transition-state theory on rev-vdW-DF2//r2SCAN+rVV10 predicts that H2 adsorbed on bare (110) face of molybdenum (1.12 nm² supercell) (remark: this method missed its lab check on desorption) has an Arrhenius activation energy for molecular desorption (250 °C) of 0.35 eV, a log10 of the rate coefficient for molecular desorption in s⁻¹ at 150 °C of 10.3, a log10 of the rate coefficient for molecular desorption in s⁻¹ at 250 °C of 11.1, a log10 of the rate coefficient for molecular desorption in s⁻¹ at 350 °C of 11.7 and a log10 of the rate coefficient for molecular desorption in s⁻¹ at 450 °C of 12.0.

transition-state theory on rev-vdW-DF2//r2SCAN+rVV10 predicts that MoCl5 adsorbed on a full inhibitor layer of benzotriazole (bound by benzotriazole + OH* → C6H4N3* + H2O; 3.6 per nm²) on amorphous Al2O3 with 7.2 OH per nm² (1.11 nm² cell) (remark: not checked against measurements; one patch of a glass that a learned potential made; the slab has a lower form; with estimated vibrations) has an Arrhenius activation energy for molecular desorption (400 °C) of 0.49 eV, a log10 of the rate coefficient for molecular desorption in s⁻¹ at 250 °C of 11.8 and a log10 of the rate coefficient for molecular desorption in s⁻¹ at 400 °C of 12.9.

transition-state theory on r2SCAN+rVV10 predicts that (ethylcyclopentadienyl)(pyrrolyl)ruthenium adsorbed on TiN(111), with a full layer of O in the places of the next N, and H on one O in three (0.93 nm² cell) (remark: not checked against measurements) has an Arrhenius activation energy for molecular desorption (250 °C) of 1.27 eV, a log10 of the attempt frequency for molecular desorption in s⁻¹ at 250 °C of 18.7, a log10 of the rate coefficient for molecular desorption in s⁻¹ at 150 °C of 3.5, a log10 of the rate coefficient for molecular desorption in s⁻¹ at 250 °C of 6.4, a log10 of the rate coefficient for molecular desorption in s⁻¹ at 350 °C of 8.3 and a log10 of the rate coefficient for molecular desorption in s⁻¹ at 450 °C of 9.7.

transition-state theory on optB88-vdW//r2SCAN+rVV10 gives aniline adsorbed on Si(110) surface with each topmost Si atom capped by one hydrogen atom (1.25 nm² supercell) (remark: not checked against measurements) an Arrhenius activation energy for molecular desorption (250 °C) of 0.50 eV, a log10 of the rate coefficient for molecular desorption in s⁻¹ at 150 °C of 10.5, a log10 of the rate coefficient for molecular desorption in s⁻¹ at 250 °C of 11.6, a log10 of the rate coefficient for molecular desorption in s⁻¹ at 350 °C of 12.4 and a log10 of the rate coefficient for molecular desorption in s⁻¹ at 450 °C of 12.9.

transition-state theory on rev-vdW-DF2//r2SCAN+rVV10 gives HfCl4 adsorbed on a full inhibitor layer of butanethiol (bound by BuSH → C4H9S* + H*; 0.7 per nm²) on dried amorphous SiO2, with strained, exposed Si and 1.4 free OH per nm² (1.45 nm² cell) (remark: not checked against measurements; one patch of a glass that a learned potential made; the slab has a lower form; with estimated vibrations) an Arrhenius activation energy for molecular desorption (250 °C) of 0.81 eV, a log10 of the rate coefficient for molecular desorption in s⁻¹ at 150 °C of 8.1, a log10 of the rate coefficient for molecular desorption in s⁻¹ at 250 °C of 9.9 and a log10 of the rate coefficient for molecular desorption in s⁻¹ at 350 °C of 11.2.

transition-state theory on r2SCAN+rVV10 predicts that bis(cyclopentadienyl)dimethylhafnium adsorbed on a full inhibitor layer of (dimethylamino)trimethylsilane (bound by SiMe3(NMe2) + H* → SiC3H9* + C2H7N; 2.5 per nm²), less one molecule per cell, on a-HfO2 (6.7 OH/nm²) (1.19 nm² supercell) (remark: not checked against measurements; one patch of a glass that a learned potential made; with estimated vibrations) has an Arrhenius activation energy for molecular desorption (250 °C) of 0.94 eV, a log10 of the attempt frequency for molecular desorption in s⁻¹ at 250 °C of 17.8, a log10 of the rate coefficient for molecular desorption in s⁻¹ at 150 °C of 6.6, a log10 of the rate coefficient for molecular desorption in s⁻¹ at 250 °C of 8.8 and a log10 of the rate coefficient for molecular desorption in s⁻¹ at 350 °C of 10.2.

transition-state theory on rev-vdW-DF2//r2SCAN+rVV10 predicts that WCl5 adsorbed on a full inhibitor layer of aniline (bound by aniline → C6H6N* + ½ H2; 2.0 per nm²), less one molecule per cell, on bare (110) face of tungsten (1.48 nm² supercell) (remark: not checked against measurements; with estimated vibrations) has an Arrhenius activation energy for molecular desorption (400 °C) of 5.94 eV, a log10 of the rate coefficient for molecular desorption in s⁻¹ at 250 °C of -39.7, a log10 of the rate coefficient for molecular desorption in s⁻¹ at 400 °C of -26.9 and a log10 of the rate coefficient for molecular desorption in s⁻¹ at 550 °C of -18.8.

transition-state theory on optB88-vdW//r2SCAN+rVV10 gives MoCl5 adsorbed on a full inhibitor layer of aniline (bound by aniline + OH* → C6H6N* + H2O; 3.9 per nm²) on amorphous Ta2O5 with 4.7 OH per nm² (1.27 nm² cell) (remark: not checked against measurements; its electronic state is in doubt; one patch of a glass that a learned potential made; the adsorbed precursor is ionized, so this holds only at about one per cell; the slab has a lower form; with estimated vibrations) an Arrhenius activation energy for molecular desorption (400 °C) of 0.82 eV, a log10 of the rate coefficient for molecular desorption in s⁻¹ at 250 °C of 8.4, a log10 of the rate coefficient for molecular desorption in s⁻¹ at 400 °C of 10.2 and a log10 of the rate coefficient for molecular desorption in s⁻¹ at 550 °C of 11.3.

transition-state theory on r2SCAN+rVV10 predicts that MoO2Cl2 adsorbed on a full inhibitor layer of ethanol (bound by EtOH → C2H5O* + ½ H2; 5.7 per nm²), less one molecule per cell, on bare (0001) face of ruthenium (1.57 nm² supercell) (remark: not checked against measurements; it binds more strongly between the inhibitors; the adsorbed precursor is ionized, so this holds only at about one per cell; with estimated vibrations) has an Arrhenius activation energy for molecular desorption (400 °C) of 0.54 eV, a log10 of the attempt frequency for molecular desorption in s⁻¹ at 400 °C of 16.4, a log10 of the rate coefficient for molecular desorption in s⁻¹ at 250 °C of 11.2, a log10 of the rate coefficient for molecular desorption in s⁻¹ at 400 °C of 12.4 and a log10 of the rate coefficient for molecular desorption in s⁻¹ at 550 °C of 13.1.

transition-state theory on HSE06-D3(BJ)//r2SCAN+rVV10 gives TiCl4 adsorbed on a full inhibitor layer of aniline (bound by aniline + OH* → C6H6N* + H2O; 2.7 per nm²) on a-TiO2 (4.1 OH/nm²) (1.46 nm² supercell) (remark: not checked against measurements; one patch of a glass that a learned potential made; with estimated vibrations) an Arrhenius activation energy for molecular desorption (250 °C) of 2.20 eV, a log10 of the rate coefficient for molecular desorption in s⁻¹ at 150 °C of -9.9, a log10 of the rate coefficient for molecular desorption in s⁻¹ at 250 °C of -4.9 and a log10 of the rate coefficient for molecular desorption in s⁻¹ at 350 °C of -1.5.

transition-state theory on r2SCAN+rVV10 predicts that methanethiol adsorbed on non-crystalline Si3N4 with 4.3 surface NH2 and 4.3 surface NH per square nanometer (1.16 nm² supercell) (remark: not checked against measurements; one patch of a glass that a learned potential made; the slab has a lower form) has an Arrhenius activation energy for molecular desorption (250 °C) of 0.51 eV, a log10 of the attempt frequency for molecular desorption in s⁻¹ at 250 °C of 16.0, a log10 of the rate coefficient for molecular desorption in s⁻¹ at 150 °C of 9.8, a log10 of the rate coefficient for molecular desorption in s⁻¹ at 250 °C of 11.0, a log10 of the rate coefficient for molecular desorption in s⁻¹ at 350 °C of 11.8 and a log10 of the rate coefficient for molecular desorption in s⁻¹ at 450 °C of 12.4.

transition-state theory on HSE06-D3(BJ)//r2SCAN+rVV10 gives trichloro(cyclopentadienyl)hafnium adsorbed on Cu2O(100) slab with 5.6 bridge-bonded OH per nm² (native Cu oxide model) (1.43 nm² supercell) (remark: not checked against measurements; includes a rearrangement of the surface) an Arrhenius activation energy for molecular desorption (250 °C) of 1.48 eV, a log10 of the rate coefficient for molecular desorption in s⁻¹ at 150 °C of 0.7, a log10 of the rate coefficient for molecular desorption in s⁻¹ at 250 °C of 4.1, a log10 of the rate coefficient for molecular desorption in s⁻¹ at 350 °C of 6.4 and a log10 of the rate coefficient for molecular desorption in s⁻¹ at 450 °C of 8.0.